α-cristobalite SiO₂(101) with 4.9 Q³ silanols/nm², C atom (bonded to 3 H and C; one of 4 alike) of intact adsorbed Ti(OEt)4, surface coverage 0.61 nm⁻² by r²SCAN+rVV10 -> bond length C-H 1.09 Å, bond length C-C 1.51 Å, height above the adsorbate-free surface's top heavy atom 1.6 Å
bare (0001)-oriented ruthenium surface, C atom (bonded to H and 2 C, and to Ru of the surface; one of 5 alike) of intact adsorbed benzaldehyde, surface coverage 0.99 nm⁻² by r²SCAN+rVV10 -> bond length C-H 1.09 Å, shortest bond length C-C 1.42 Å, longest bond length C-C 1.46 Å, bond length C-Ru (to the surface) 2.22 Å, height above the adsorbate-free surface's top heavy atom 2.2 Å
bare (110)-oriented molybdenum surface, C atom (bonded to H, N and C, and to 2 Mo of the surface) of intact adsorbed pyridine, surface coverage 0.89 nm⁻² by r²SCAN+rVV10 -> bond length C-H 1.11 Å, bond length C-N 1.41 Å, bond length C-C 1.45 Å, shortest bond length C-Mo (to the surface) 2.45 Å, longest bond length C-Mo (to the surface) 2.54 Å, height above the adsorbate-free surface's top heavy atom 1.9 Å
amorphous Al2O3 with 7.2 F per nm², C atom (bonded to 3 H and Ga; one of 2 alike) of intact adsorbed GaMe3, coverage 0.90 per nm² by r²SCAN+rVV10 (remark: one small patch, and a learned potential made the glass; the surface is metastable, as it has a lower form; at best metastable, as a reacted form is lower; a bond of the surface opens) -> bond length C-H 1.09 Å, bond length C-Ga 1.93 Å, height above the adsorbate-free surface's top heavy atom 0.7 Å